The (010) surface of Pd2AsTe (space group P21/c) (6.4 Å film) was studied in PET-MAD-S 1.6 (machine-learned potential), where its γ<sub>surf</sub> equals 0.56 J/m². The (100) surface of LaCuIn3 (space group I4mm) (6.8 Å film) was studied in DFT (r2SCAN), where its γ<sub>surf</sub> equals 0.93 J/m². A (110)-oriented surface of pyrite-type PbO<sub>2</sub> (space group Pa-3) (3.8 Å slab) was studied in DFT-LDA, where its theoretical direct band gap equals 0.794 eV. The (110) surface of In2GaTe3 (space group I4/mmm) (12.1 Å film) was studied in DFT (PBEsol), where its theoretical E<sub>g</sub> equals 0.00 eV. A (11-20)-oriented surface of Ge<sub>3</sub>SeTe<sub>2</sub> (space group P3m1) (4.1 Å slab) was studied in hybrid DFT (HSE06), where its EA equals 3.88 eV. Within WC, Sc<sub>2</sub>Ti<sub>2</sub>Sn<sub>2</sub>N (space group I4/mmm) is found to have a theoretical E<sub>g</sub> of 0.00 eV. A neutral Pt-site vacancy (next to 8 Pt, 2 W and 2 Zn) in WPt<sub>6</sub>Zn (space group P4/mmm) (periodic cell with 32 atoms) was studied in DFT-LDA, where its density of states within about 0.4 eV of the Fermi energy equals 0.548 states/eV per atom. Within MS-PBEl, a neutral Nb antisite on the Mo site in Hf<sub>2</sub>NbMo<sub>3</sub> (space group R-3m) (periodic cell with 24 atoms) is found to have a density of states within about 0.4 eV of the Fermi energy of 0.783 states/eV per atom. MoNiAs (space group P-62m) was studied in PET-OMat-S (machine-learned potential), where its E<sub>f</sub> equals -0.18 eV/atom. HfTa4Nb5 (space group P4/mmm) was studied in rev-vdW-DF2, where its density of states within about 0.2 eV of the Fermi energy equals 1.505 states/eV per atom. Within DD-r2SCANH, a Sb-on-P substitution (4-fold site) in RbZn<sub>4</sub>P<sub>3</sub> (space group R-3m) (on 1 of 12 sublattice sites) is found to have a theoretical widest gap in the density of states around E<sub>F</sub> of 0.997 eV and a theoretical ε(lowest unoccupied) − ε(highest occupied) of 0.997 eV. Within HISS, the (010) surface of GaAl3P2Sb2 (space group Cm) (10.3 Å film) is found to have a theoretical E<sub>g</sub> of 1.59 eV. Within DFT (PBEsol), a film with its surfaces parallel to the (11-20) planes of MgCuAs (with a thickness of about 8 Å, orientation given in the ordered crystal's own axes) is found to have a unit-cell edge length a of 7.107 Å, a unit-cell edge length b of 7.158 Å, an average distance from each atom to its closest neighbor of 2.475 Å and a thickness excluding van der Waals radii of 6.759 Å. Within MVS, a neutral Ga-site vacancy in AgGaTe<sub>2</sub> (space group R3m) (periodic cell with 28 atoms) is found to have a density of states within about 0.4 eV of the Fermi energy of 0.342 states/eV per atom. Within DFT (r2SCAN), a P-on-N substitution in TaN (space group I4<sub>1</sub>md) (on 1 of 18 sublattice sites) is found to have a unit-cell edge length a of 2.926 Å, a lattice parameter c of 10.33 Å, an average distance from the impurity site to the 6 nearest atoms of 2.347 Å and a relative change in mean atomic volume of 2.641 %. Within DFT (r2SCAN), a (110)-oriented surface of VIr<sub>3</sub>In<sub>2</sub> (space group P4/mmm) (6.2 Å slab) is found to have a density of states within about 0.2 eV of the Fermi energy of 0.910 states/eV per atom. Within GAM, a (11-20)-oriented surface of Zn<sub>5</sub>SSe<sub>3</sub>Te (space group R3m) (4.0 Å slab) is found to have a valence band maximum below the vacuum level of 5.74 eV. Within DFT (PBEsol), CoNi3Al4 (space group Pmmm) is found to have a density of states within about 0.4 eV of the Fermi energy of 0.505 states/eV per atom. Within optB88-vdW, Cs<sub>3</sub>K<sub>2</sub>RbS<sub>6</sub> (space group Imm2) (remark: doubtful: it includes the strain energy of another functional's geometry) is found to have an E<sub>f</sub> of -1.12 eV/atom. Within DFT (r2SCAN), a (0001)-oriented surface of NiSe (space group P6<sub>3</sub>/m) (7.5 Å slab) is found to have a density of states within about 0.2 eV of the Fermi energy of 0.757 states/eV per atom. Within DFT (r2SCAN), a (010)-oriented surface of Ga<sub>2</sub>Al<sub>3</sub>N<sub>5</sub> (space group C2/m) (8.2 Å slab) is found to have a valence band maximum below the vacuum level of 4.95 eV. Within DFT (PBEsol), a (100)-oriented surface of YNiP<sub>2</sub> (space group I-4m2) (7.5 Å slab) is found to have a density of states within about 0.2 eV of the Fermi energy of 0.543 states/eV per atom. A neutral native P interstitial in InGa<sub>6</sub>P<sub>7</sub> (space group Imm2) (28-atom supercell, elemental reference states) was studied in SCAN+rVV10 (remark: doubtful: it includes the strain energy of another functional's geometry), where its formation enthalpy equals 3.43 eV. Within r2SCAN+SOC, Ta2NbW5 (space group I4/mmm) is found to have a density of states within about 0.2 eV of the Fermi energy of 0.429 states/eV per atom.